Simulation summary

Crystal	Symmetry	Case	Functional	Remark	Energy of substitution [eV]
SrPt₃P	C2/m	La(Sr), sublattice concentration 1/6	SevenNet-0 (machine-learned potential)	-	-1.14
Cu3Au-type VIr₃	-	Ru(Ir), sublattice concentration 1/24	r²SCAN	-	0.37
Ti₃Sn	Pm3̄m	In(Sn), sublattice concentration 1/8	vdW-DF2	-	0.39
Sc₂MnRh₅B₂	P4/mbm	Cr(Mn), sublattice concentration 1/4	GGA-PBEsol	not the ground state	0.65
TiMnAl₂	P4/mmm	Fe(Mn), sublattice concentration 1/8	BEEF-vdW	doubtful: it includes the strain energy of another functional's geometry	0.06
Cu₂Al₃	P3̄m1	Si(Al) (6-fold site), sublattice concentration 1/18	HSE06	-	1.06
AuInTe2	P21	As substituting for Te (4-fold site), 1 in 16	PET-OMat-S (machine-learned potential)	-	0.82
Mg₃Nb₆O₁₁	P3̄m1	W(Nb), sublattice concentration 1/12	optB88-vdW	doubtful: it includes the strain energy of another functional's geometry	1.42
Nb₂GaC MAX phase	P6₃/mmc	As(Ga), sublattice concentration 1/8	AM05	doubtful: it includes the strain energy of another functional's geometry	0.03
CuAs₇PS₇Br	P2₁/c	Se(Br), sublattice concentration 1/4	r2SCAN+D3(BJ)	-	1.90
Mg3MoN4	Pmn21	Ag substituting for Mg (site 1 of 2), 1 in 12	SevenNet-0 (machine-learned potential)	-	3.56
TaRuCoAl	F4̄3m	Zn(Al), sublattice concentration 1/8	GGA-PBEsol	-	0.81
NbWV₂S₈	Imm2	P(S) (site 2 of 4), sublattice concentration 1/16	rVV10	-	1.27
NbMo3S4Se4	Pmm2	Br substituting for S (next to 3 Mo), 1 in 16	rVV10	-	0.52
Ge₇C	Pmm2	Al(Ge) (site 1 of 5), sublattice concentration 1/56	LDA	doubtful: it includes the strain energy of another functional's geometry	0.17
MgWPt2	P4/mmm	Ag substituting for Mg, 1 in 8	r²SCAN	-	0.98
Ti₄Pt₃NiGe₄	R3m	Co(Ni), sublattice concentration 1/4	GGA-PBEsol	-	0.34
Cu₂ZnAsS₄	I4̄2m	Cl(S), sublattice concentration 1/16	PET-OMat-S (machine-learned potential)	-	-1.10
Cd₃SnS₄	P4/mmm	P(S) (next to 5 Cd and 1 Sn), sublattice concentration 1/16	HSE06	doubtful	1.41
CdPSe₂S	-	Sb(Se) in a sheet, sublattice concentration 1/12	N12	doubtful: it includes the strain energy of another functional's geometry	1.50
Cr3Si-type Mo₃Al	-	Zn(Al), sublattice concentration 1/8	LDA	doubtful: it includes the strain energy of another functional's geometry	0.92
Ti₅Sn₃	P6₃/mcm	Ta(Ti) (15-fold site), sublattice concentration 1/20	r²SCAN	-	0.87
LaZnAl₂Si	I4mm	Hf(La), sublattice concentration 1/9	r2SCAN+SOC	-	2.69
Cs₂SnCl₄Br₂	I4/mmm	I(Cl), sublattice concentration 1/16	r²SCAN	-	0.97